Calculated properties

## free-standing ZrO2(111) (cubic P-43m parent phase, thickness of 8 cation layers), bare slab, symmetry preserved
r2SCAN+rVV10 results
remark: not checked against measurements; keeps its phase only while its symmetry is held
surface stress along the 7.22 Å cell edge (tensile positive): 5.33 N/m
surface stress perpendicular to the 7.22 Å cell edge (tensile positive): 5.33 N/m
absolute in-plane shear surface stress parallel to the 7.22 Å cell edge: 0.00 N/m